First-principles data

## ZnCeRbSe3 in Cmcm
r2SCAN+rVV10 results
theoretical least direct gap: 0.94 eV

## In2ScY in P4/mmm
r²SCAN results
resistivity times mean free path along worst axis: 20.7 ×10⁻¹⁶ Ω m²

## Bi4Au2Pd in C2/m
r2SCAN+rVV10 results
width of hyperbolic range: 0.00 eV
mean interband ε2 from 800 to 2500 nm: 59

## AlAg2AsS4 in P1
r²SCAN results
electrons per atom (filled shells, Ag 4d): 9.8
band centre from the valence band top (filled shells, Ag 4d): -3.08 eV
electrons per atom (filled shells, Al 3p): 1.7
electrons per atom (filled shells, As 4s): 1.8
band centre from the valence band top (filled shells, As 4s): -10.45 eV
electrons per atom (filled shells, As 4p): 2.7

## Re2O5(SO4)2 in Pba2
HSE results
theoretical band gap: 3.98 eV

## VNi3Se3S in R3m
r²SCAN results
log moment slope with log volume: 0.84
hydrostatic bulk modulus: 45.5 GPa

## BiInO3 in R-3
r²SCAN results
electron mass (in the ab plane): 0.55 m_e
electron mass (along c): 0.47 m_e

## ScTeI in Pmmn
r2SCAN+rVV10 shifted to the HSE06 gap results
refractive index at 589 nm (along a): 3.48
refractive index at 589 nm (along b): 3.55
refractive index at 589 nm (along c): 2.87

## FeC6O4Cl2·3H2O in C2/c
r2SCAN+U+rVV10 results
site moments (Fe): 3.53 μB

## SnCu2AgSe4 in I-42m
r²SCAN results
bulk modulus: 62 GPa

## Sn2Ag2Ba in I4/mmm
r²SCAN results
bulk modulus: 52 GPa

## ordered Rb2Te0.5S0.5 in P4/mmm
r2SCAN+rVV10 results
energy above hull: 22 meV/atom
cohesive energy: 2.67 eV/atom
density: 3.15 g/cm³
formation energy with spin-orbit coupling: -1.188 eV/atom